PBE predicts that the hexagonal InSn(10-10) surface in P6₃/mmc (8.0 Å thick film) has a mean nearest-neighbour distance of 3.069 Å, a slab thickness d between the centres of the outermost atoms of 5.581 Å and a minimum nearest-neighbour distance of 3.007 Å.
PBE gives the (100) surface of In3Cu5O4 in P2 (4.5 Å film) a mean nearest-neighbour distance of 1.940 Å, a slab thickness d between the centres of the outermost atoms of 4.469 Å and a minimum nearest-neighbour distance of 1.841 Å.
PBEsol gives the C40 niobium disilicide(0001) surface (11.0 Å thick film) a mean nearest-neighbour distance of 2.574 Å, a slab thickness d between the centres of the outermost atoms of 8.838 Å and a minimum nearest-neighbour distance of 2.545 Å.
PBEsol predicts that the (010) surface of SbPO4 in P21/m (14.6 Å film) has a mean nearest-neighbour distance of 1.648 Å, a slab thickness d between the centres of the outermost atoms of 13.10 Å and a minimum nearest-neighbour distance of 1.528 Å.
PBEsol gives the orthorhombic ordered In₀.₄Ga₀.₄Al₀.₂As(1 0 0) surface in Imm2 (6.2 Å thick film) a mean nearest-neighbour distance of 2.502 Å, a slab thickness d between the centres of the outermost atoms of 4.731 Å and a minimum nearest-neighbour distance of 2.454 Å.
PBE+D3(BJ) predicts that a sheet of monoclinic MoS₄Ta in Cm (1 layer thick) has a mean nearest-neighbour distance of 2.428 Å, a geometric thickness (center to center of the outermost atoms) of 3.138 Å, a unit cell dimension a of 3.246 Å and a b lattice parameter of 5.627 Å.
PBEsol gives the monoclinic GaInO₃(1 0 0) surface in C2/m (6.3 Å thick film) a mean nearest-neighbour distance of 1.913 Å, a slab thickness d between the centres of the outermost atoms of 4.285 Å and a minimum nearest-neighbour distance of 1.849 Å.
rVV10 predicts that a sheet of monoclinic manganese phosphorus triselenide in C2/m (layer count 2) (remark: not the ground state) has a mean nearest-neighbour distance of 2.340 Å, a geometric thickness (center to center of the outermost atoms) of 10.20 Å and an average interlayer spacing of 6.759 Å.